Q: What does PBEsol give for Ca₄N₂ClI in P-6m2 (under 2 GPa pressure)?
A: The computed minimum direct band gap is 2.338 eV.

Task: estimate the r2SCAN+D3(BJ) result for SiSe₂F₅ in C2/m (+2.25% shear deformation between [100] and [010]).
Answer: DOS within ~0.2 eV of EF 0.111 states/eV per atom, E(ε) − E(0) 0.808 meV per atom and shear stress component 0.732 GPa

Task: estimate the MGGAC result for In₄Sr₂BaO₉ in R32 (remark: doubtful).
Answer: direction-averaged hole mass mh (harmonic mean) 1.915 m_0

Task: estimate the PBEsol result for In2GaAl3N6 in P31m.
Answer: elastic stiffness c13 99.25 GPa, elastic stiffness c33 337.8 GPa, elastic stiffness c44 74.42 GPa, polycrystalline Poisson's ratio ν (Hill average) 0.286, empirical Vickers hardness estimate 13.13 GPa and vL (polycrystal) 7.415 km/s